Calculated properties

With HSE06 on r²SCAN+rVV10 geometries, we obtain for polar orthorhombic (Pca21) Hf0.5Zr0.5O2 with Ba on 3.12% of the cation sites and compensating vacancies on 1.56% of the O sites ((111) film at +1% biaxial strain, one quasi-random Zr16Hf15BaO63 cell, uniform polarization reversal through the tetragonal structure) (remark: not checked against measurements; the reversed state isn't stable) a barrier to reach the tetragonal phase of 40.5 meV per formula unit. Calculations on polar o-Hf0.5Zr0.5O2 with 6.25% of the cations replaced by Sr and 3.12% of the O sites left vacant as compensation (biaxially strained (+2%) (111) film, single Hf15Zr15Sr2O62 SQS, coherent polarization reversal through the tetragonal structure) with HSE06 on r²SCAN+rVV10 geometries (remark: not checked against measurements; the tetragonal structure is distorted; the reversed state isn't stable) yield a barrier to reach the tetragonal phase of 1.5 meV per formula unit.